Computed values

Cu2InAlO4 (P2/m) by PBEsol -> theoretical E_g^dir 1.160 eV